Calculated properties

When IrAl6Si2 in P-62m is calculated with GGA-PBEsol, the bulk elastic modulus is 111 GPa.
We ran PET-OMat-S (machine-learned potential) on PtZn3 in P4/mmm and found that its bulk elastic modulus is 94 GPa.
We ran SevenNet-l3i5 (machine-learned potential) on RuNiCu4 in P4/mmm and found that its bulk elastic modulus is 189 GPa.
When YAgCuIn in F-43m is calculated with PET-MAD-S 1.6 (machine-learned potential), the bulk elastic modulus is 77 GPa.
We ran GGA-PBEsol on Ga2Al4N3P3 in Cm and found that its bulk elastic modulus is 123 GPa.
We ran PET-MAD-S 1.6 (machine-learned potential) on Na2BF5 in I4_1/amd and found that its bulk elastic modulus is 37 GPa.
When CuInSiO4 in Imma is calculated with MACE-MPA-0 (machine-learned potential), the bulk elastic modulus is 126 GPa.
We ran MACE-MPA-0 (machine-learned potential) on LaMnSbO6 in P312 and found that its bulk elastic modulus is 135 GPa.